First-principles data

| crystal | space group | theory | result |
|---|---|---|---|
| Nb2Ac5O12 | C2/m | r2SCAN meta-GGA | m_e* along b 2.3 mₑ |
| Fe2Nb2Y | I4/mmm | r2SCAN meta-GGA | V_zz(Fe) -1.32 ×10²¹ V/m²; electric field gradient asymmetry η at the iron nucleus 0.00 |